DFT results

Task: estimate the HISS result for C10H6Ga2F4N4 (space group C2/m) (remark: doubtful).
Answer: hole effective mass mh* harmonically averaged over directions 2.777 m0

Task: estimate the DFT-r2SCAN result for YAgO2 (space group P63/mmc) (remark: doubtful).
Answer: hole effective mass mh* harmonically averaged over directions 1.512 m0

Task: estimate the DFT-PBEsol result for Cs4Pd2Te3Se (space group Cmc21) (Cm order with 50% unlike pairs).
Answer: hole effective mass mh* harmonically averaged over directions 1.683 m0, polycrystalline shear modulus in the Voigt-Reuss-Hill approximation 5.88 GPa, Young's modulus (Voigt–Reuss–Hill average) 16.32 GPa, highest Γ-point phonon frequency of the simulation cell 211.6 cm⁻¹, energy per atom referenced to the Pm atomic arrangement 2.186 meV atom⁻¹ and νH 0.386

Q: What does DFT-r2SCAN give for orthorhombic InAl2As3 (space group Imm2) (uniaxial strain ∥ [001]: +2%)?
A: The hole effective mass mh* harmonically averaged over directions is 0.220 m0, the ΔE vs. the undeformed cell is 2.152 meV atom⁻¹ and the uniaxial stress (tension positive) is 1.471 GPa.

Task: estimate the rev-vdW-DF2 result for trigonal ordered W0.5Mo0.5S0.25Se1.75 (space group P3m1) (under biaxial strain of +1.5% in the (0001) plane).
Answer: hole effective mass mh* harmonically averaged over directions 1.038 m0, ΔE vs. the undeformed cell 6.018 meV atom⁻¹ and direction-averaged in-plane stress σip (positive for tension) 3.213 GPa

Q: What does DFT-r2SCAN give for MgHg2Be2Te5 (space group R3m) (at 3 GPa)?
A: The hole effective mass mh* harmonically averaged over directions is 0.327 m0.

Q: What does DFT-PBEsol give for orthorhombic K2SI3Br3 (space group Fmm2) (under biaxial strain of +1.6% in the (001) plane) (remark: doubtful)?
A: The hole effective mass mh* harmonically averaged over directions is 0.723 m0.

Task: estimate the DFT-r2SCAN result for inverse spinel Mg2TiO4 (space group Imma) (+3% biaxial strain in the (010) plane) (remark: doubtful).
Answer: hole effective mass mh* harmonically averaged over directions 1.281 m0

Task: estimate the revTPSS result for orthorhombic ordered Ga0.2Al0.8As0.2Sb0.8 (space group Imm2) (pressure: 3 GPa).
Answer: hole effective mass mh* harmonically averaged over directions 0.190 m0

Q: What does DFT (LDA) give for hexagonal N (space group P63/mmc) (pressure: 1 GPa) (remark: doubtful)?
A: The hole effective mass mh* harmonically averaged over directions is 2.356 m0.

Q: What does DFT-r2SCAN give for monoclinic SrSbO3 (space group C2/m) (remark: doubtful)?
A: The hole effective mass mh* harmonically averaged over directions is 0.822 m0.

Q: What does rVV10 give for triclinic C10H24Cu2N4O8 (space group P-1) (pressure: 0.5 GPa) (remark: not the ground state; doubtful: two programs disagree under rVV10)?
A: The hole effective mass mh* harmonically averaged over directions is 3.241 m0.